Simulation summary

Calculations on NbSn (P63/mmc) with DFT-r2SCAN yield a total magnetic moment per atom of 0.00 μ_B/atom.

Calculations on the (100) surface of Nb3Te (Pm-3n) with DFT-r2SCAN yield a surface energy σ of 1.90 J/m².

Calculations on Ba24MnMo7O48 (P1) with DFT-r2SCAN (remark: the magnetic order is undecided) yield a maximum magnetic moment on an individual atom of 1.81 Bohr magnetons, a volume magnetization μ0M of 0.03 T and an energy by which FM order is favored over the best competing order of 0.0 meV per magnetic atom.

Calculations on Mg2GeSiN4 (Pmn21) with DFT-r2SCAN yield a mass per unit volume of 3.83 g cm⁻³, a formation energy ΔEcp relative to the most competing phases of 55 meV per atom and a cohesive energy Ec of 4.89 eV/atom.

With r2SCAN+rVV10, we obtain for AgScSe2 (P-3m1) a bulk modulus B0 of 73 GPa.

Calculations on K3SnO3(NH2) (P-1) with DFT-r2SCAN yield an atomic volume of 16.1 Å^3/atom.

Calculations on interstitial O in anatase TiO2 (I41/amd) with r2SCAN, against HSE06's band edges yield a donor transition level below the conduction band minimum of 2.57 eV, an acceptor ionization energy of 2.71 eV and a deepest defect energy level (above the VBM or below the CBM, whichever is closer) of 1.06 eV.

Calculations on orthorhombic ZnGeN2 (Pna21) with DFT-r2SCAN yield a lowest antisite pair formation energy of 1.96 eV.